Computed values

| crystal | symmetry | case | method | remark | result |
|---|---|---|---|---|---|
| amorphous gallium zinc oxide with an atomic Ga:Zn ratio of 5:1 | - | O atom (neighbours Ga at 1.85 Å (which has 5 O), Ga at 1.90 Å (3 O), Zn at 1.97 Å (5 O); 3.24 Å from the defect) at an O vacancy (charge 0; the missing O was bonded to 3 Ga; nearest metals Ga at 1.5 Å, Ga at 1.7 Å, Ga at 2.9 Å, Ga at 3.0 Å and Zn at 3.5 Å) | HSE06 on r2SCAN geometries | such values missed their lab check; a learned potential made the glass | C_Q(¹⁷O) 5.91 MHz; quadrupole asymmetry parameter η 0.39 |
| Ta2O5 (amorphous) | - | one Ne atom | PBE0-D3(BJ) on r2SCAN+rVV10 geometries | not checked against measurements; a learned potential made the glass; in some cells the top is approximate, as no saddle converged, or the barrier is only a lower bound for its path | 5-cell median of the bottleneck energy on the easiest permeation path through the glass, relative to the permeant in vacuum 1.48 eV; median Ea for diffusion (highest transition state on the easiest route through the glass vs. the most stable site, n = 5 cells) 1.46 eV |
| non-crystalline In–Ga–Zn oxide with [In]:[Ga]:[Zn] = 3:1:2 | - | O atom (bonded to 3 In and 1 Ga; to 2 In and 1 Ga without the defect; 3.66 Å from the defect) at two interstitial H from a split H2 (charge 0; as one H on metal and a hydroxyl; the metals nearest to either H are Zn at 1.6 Å, Zn at 1.9 Å, Ga at 2.3 Å, Zn at 2.5 Å and In at 2.7 Å) | r2SCAN | not checked against measurements; a learned potential made the glass; includes a lasting rearrangement of the glass; with the core hole its sign may differ | initial-state contribution to the O 1s binding energy shift from the average over O atoms in the defect-free film 0.49 eV; O 1s BE shift (initial state only, same atom, defective minus pristine) 0.52 eV |
| alpha-aluminium oxide | #167 | O vacancy defect next to Ge at the Al position (Vac_O–Ge_Al), total magnetization (μB): 0 for q = -1, 1 for q = -2 | DD-r2SCAN | a lower electronic state was found; one vibration describes it poorly; such values missed their lab check | Huang–Rhys factor in charge state -1, starting from the geometry of charge state -2 44; ħω_eff, charge state q = -1, along the -1/-2 configuration coordinate 26 meV; Huang–Rhys factor in charge state -2, starting from the geometry of charge state -1 78; ħω_eff, charge state q = -2, along the -1/-2 configuration coordinate 27 meV |